First-principles data

We ran HSE06 on r2SCAN geometries on a Ga atom (neighbours O at 1.88, 1.89, 1.95, 1.99 and 2.09 Å; nearest metal Zn at 3.08 Å; 2.48 Å from the defect) at interstitial H (charge +1; as a hydroxyl; nearest metals Ga at 2.4 Å, Ga at 2.5 Å, Zn at 2.7 Å, Ga at 3.0 Å and Ga at 3.1 Å) in amorphous InGaZnO4 (remark: such values missed their lab check; a learned potential made the glass) and found that its ⁷¹Ga NMR quadrupolar coupling parameter C_Q is -18.5 MHz and its EFG asymmetry parameter η is 0.56.
When the band of the Si-H stretch of SiH2 bonded to two Si (4 modes per cell) at the reacting site before the step H* + H* → H2(g) (with one atom from each of two neighbouring top atoms that aren't dimerised (SiH-H and SiH-H); each site atom also has an outer H) on (2×1) phase of H-covered Si(001) (cell area 2.4 nm²) is calculated with r2SCAN+rVV10, the intensity-weighted band center in the harmonic approximation is 2171 cm^-1, the anharmonic wavenumber ν̃_anh (Morse approximation) is 2093 cm^-1 and the harmonic frequency of the deuterated isotopologue (D replacing H) is 1560 cm^-1.
We ran HSE06 on an H interstitial near where Al2O3 meets the (0001) face of Al0.25Ga0.75N (in a-Al2O3, 3.8 Å from interface 1 with the Ga face (0001) of Al0.25Ga0.75N, relaxed with 1 O bond(s) at charge +1 and 2 Al bond(s) at charge -1) (remark: one site in one model) and found that its total spin magnetization in charge state 0 is 1 μB, its IAO atomic charge of H for the defect in charge state 0 is 0.00 e and its Hirshfeld spin on the main spin-bearing atom, O, q = 0 is 0.30 μB.
When Ru on Zr's site in monoclinic ZrO2 in P21/c is calculated with DD-RSH-CAM, the nearest-neighbour Ru–O distance, charge state -4 is 2.05 angstrom and the off-center displacement of Ru (charge state -4) is 0.54 angstrom.
We ran r2SCAN+rVV10 on Pca2₁ Hf0.5Zr0.5O2 with Ga on 12.5% and Nb on 12.5% of the cation sites (all stresses relaxed to zero, one SQS model Hf12Zr12Ga4Nb4O64, homogeneous (not domain-wall) switching with polar and spacer layers swapped) and found that its average anion displacement relative to the cations is 0.447 angstrom and its Z* of an anion averaged over its travel is -1.95 e.
We ran HSE06 on C on O's site in alpha-quartz SiO2 in P3221 (in its lowest form at each charge) (remark: not checked against measurements) and found that its formation energy change ΔE_form at the VBM for defect charge -2 and a -1.5% hydrostatic change in cell volume is 11 meV, its formation energy change ΔE_form at the VBM for defect charge -2 and a +1.5% hydrostatic change in cell volume is -11 meV, its change in defect formation energy at -2% biaxial strain in the (001) plane for charge state -2, with the Fermi level at the VBM is 29 meV, its change in defect formation energy at +2% biaxial strain in the (001) plane for charge state -2, with the Fermi level at the VBM is -47 meV, its strain-induced shift in formation energy for the lowest-energy defect orientation, uniaxial stress along [100], -1% strain, q = -2, EF = E_VBM is -19 meV and its strain-induced shift in formation energy for the lowest-energy defect orientation, uniaxial stress along [100], +1% strain, q = -2, EF = E_VBM is -52 meV.
When the V_C–H complex in C1 Ta2 in #164 (hydrogen with 6 Ta in its first coordination shell) is calculated with r2SCAN, the nearest H–Ta separation is 2.22 angstrom and the distance from H to the nearest ideal C lattice site (vacant) is 0.00 angstrom.
When H (interstitial) at the CoSi2/3C-SiC coincidence interface ((111)∥(111), both Si-terminated) (solute coverage 1 atom per 1.10 nm², 9:13 coincidence cell, 13.9° rotation, SiC strained 1.5% and 1.5%) is calculated with r2SCAN (remark: not checked against measurements; an idealized interface, with no sites tried inside the SiC), the E_seg,FS (interstitial site in bulk CoSi2, solute on the CoSi2 fracture surface, negative if favourable) is -1.49 eV.
When one HF molecule in amorphous silicon oxycarbide with 9% C and no H (modelled as Si42C10O64) is calculated with PBE0-D3(BJ) on r2SCAN+rVV10 geometries (remark: not checked against measurements; the glass is a bond-switching model; for the intact gas, which may also react with the glass; in some cells a lower path may be missing, or one of the path's saddles is unconfirmed, so the barrier may be too low), the median percolation barrier for permeation through 5 glass cells, each measured from the free gas is -0.09 eV and the median Ea for diffusion (highest transition state on the easiest route through the glass vs. the most stable site, n = 5 cells) is 0.36 eV.
When *CH3N → *CH3 + *N over Ru(10-15) is calculated with harmonic transition-state theory on r2SCAN+rVV10//rev-vdW-DF2 (remark: the same calculation in rev-vdW-DF2 missed its lab check on barriers), the 200 °C forward rate constant, log10(k/s⁻¹) is -0.3, the 300 °C forward rate constant, log10(k/s⁻¹) is 2.1, the 400 °C forward rate constant, log10(k/s⁻¹) is 3.8 and the 300 °C reverse rate constant per site at unit coverages, log10(k/s⁻¹) is -4.5.
We ran scalar-relativistic PBE0 on the Li–Cd pair (neutral atoms, isolated) (pair energy minus the sum of the isolated-atom energies, lowest state found) (remark: not checked against measurements) and found that its energy relative to the separated atoms at R = 2.4 Å is 0.096 eV and its energy relative to the separated atoms at R = 2.6 Å is -0.088 eV.
When gaseous Ru(C2Me2)(CO)4⁻ (doublet, in loosely held pieces, anion of: (2-butyne)tetracarbonylruthenium) is calculated with ωB97X-D3(BJ), the closest Ru-C distance is 1.883 angstrom.